Calculated properties

Hf8C2N3 (C2/m, monoclinic), (310) slab by r2SCAN -> work function 3.50 eV